According to r²SCAN+rVV10, MnHfO4(AsO4) [P21/m] has a formation enthalpy of -1.91 eV per atom.
According to DFT (r2SCAN), Ba$_{4}$Y$_{3}$H$_{17}$ [R-3] has a magnetic moment of 0.00 μB per atom.